{"compound": "Zn5S4Se", "space_group": "I-4", "system": "Al substituting for Zn (next to 4 S), 1 in 15", "method": "PET-OMat-S (machine-learned potential)", "energy of substitution [eV]": 0.15}
{"compound": "CuCoSi4", "space_group": "R-3m", "system": "neutral Cu-on-Si antisite defect (10-fold site), 24-atom cell, μ_i = μ_i(pure element)", "method": "DFT (LDA)", "remark": "doubtful: it includes the strain energy of another functional's geometry", "formation enthalpy [eV]": 0.62}
{"compound": "Sn2Pb5S4Se3", "space_group": "C2", "system": "neutral Pb interstitial, 28-atom cell, μ_i = μ_i(pure element)", "method": "DFT (PBEsol)", "formation enthalpy [eV]": 2.26}
{"compound": "1T-TaS2", "space_group": "P-3m1", "experimental value": "TaS2 (hexagonal): formation enthalpy = -354 kJ/mol (298 K)", "method": "rev-vdW-DF2", "remark": "doubtful: it includes the strain energy of another functional's geometry", "E_form [eV atom⁻¹]": -1.18}
{"compound": "Ti3WC2", "space_group": "Ima2", "system": "N substituting for C (next to 4 Ti and 2 W), 1 in 8", "method": "DFT (PBE)", "energy of substitution [eV]": -1.11}
{"compound": "ordered Mg0.5Cd0.5SnO3", "space_group": "R3", "system": "Ag replacing Mg, site fraction 1/4", "method": "DFT (PBE)", "energy of substitution [eV]": 6.33}
{"compound": "B2NP (11-20)", "space_group": "R3m", "system": "8.6 Å slab", "method": "HSE06@PBE", "conduction band minimum below the vacuum level [eV]": 4.10}
{"compound": "Zr2Hf2N3", "space_group": "R3m", "method": "PET-MAD-S 1.6 (machine-learned potential)", "E_form [eV atom⁻¹]": -1.68}
{"compound": "MnMo (100)", "space_group": "Cmmm", "system": "10.9 Å slab", "method": "DFT (PBEsol)", "electronic DOS in a window of about ±0.2 eV centered on the Fermi energy [states/eV per atom]": 0.928, "spin polarization near E_F [%]": 16.33, "largest local spin magnetic moment μ_spin [μ_B]": 3.691}
{"compound": "Ta2O5 (100)", "space_group": "Pmmn", "system": "9.7 Å slab", "experimental value": "Ta2O5 (phase not stated): electron affinity = 3.3 eV", "method": "DFT (r2SCAN)", "conduction band minimum below the vacuum level [eV]": 3.74}
{"compound": "MoReS4", "space_group": "Pm", "method": "r²SCAN+D3(BJ)", "electronic DOS in a window of about ±0.2 eV centered on the Fermi energy [states/eV per atom]": 0.502}
{"compound": "MoNb (010)", "space_group": "Cmmm", "system": "4.6 Å slab", "method": "DFT (r2SCAN)", "electronic DOS in a window of about ±0.2 eV centered on the Fermi energy [states/eV per atom]": 1.032}
{"compound": "NbTiO4 (010)", "space_group": "Cmmm", "system": "13.6 Å slab", "method": "DFT (PBE)", "average nearest-neighbor distance [angstrom]": 1.961, "slab thickness between the outermost nuclei [angstrom]": 12.97, "closest atom–atom distance [angstrom]": 1.826}
{"compound": "ordered Ga0.6Al0.4As", "space_group": "R3m", "system": "neutral vacancy on the Al sublattice (site 2 of 2), 40-atom cell, μ_i = μ_i(pure element)", "method": "DFT (PBE)", "formation enthalpy [eV]": 3.56}
{"compound": "ordered PbHf0.25Zr0.75S3", "space_group": "Pm", "method": "DFT (PBE)", "electron effective mass [m_0]": 0.70}
{"compound": "PdNi3", "system": "(111) film, approx. thickness 8 Å, Cu instead of the outermost Ni", "method": "DFT (PBEsol)", "calculated band gap [eV]": 0.00}